Calculated properties

formula, symmetry, theory, result
CsPb3Cu4Cl12, R32, r2SCAN+U+rVV10, magnetisation μ0M 0.019 T; spin polarization at EF -100 %
Eu2CsCl6, P-31m, r2SCAN+rVV10, magnetisation μ0M 0.46 T; spin polarization at EF 100 %
Zr4Fe2Ga5, P2/m, DFT-r2SCAN, magnetisation μ0M 0.18 T; spin polarization at EF 18 %
Ti3Fe5B2, P4/mbm, DFT-r2SCAN, magnetisation μ0M 0.36 T; spin polarization at EF -50 %
CuZr2Sc, P4mm, DFT-r2SCAN, magnetisation μ0M 0.098 T; spin polarization at EF 6 %
NpY2O6, P42/mnm, DFT-r2SCAN, magnetisation μ0M 0.088 T
Co3La8, R-3, DFT-r2SCAN, magnetisation μ0M 0.024 T; spin polarization at EF 1 %
hexagonal Fe17Yb2, -, DFT-r2SCAN, magnetisation μ0M 2.01 T; spin polarization at EF -69 %
WInLiF6, C2/c, r2SCAN+U, magnetisation μ0M 0.16 T
CuCe3GeS7, P63, DFT-r2SCAN, magnetisation μ0M 0.13 T
Li4CuNi3O8, C2/m, r2SCAN+U, magnetisation μ0M 0.085 T
ScP2O7, P21, DFT-r2SCAN, magnetisation μ0M 0.078 T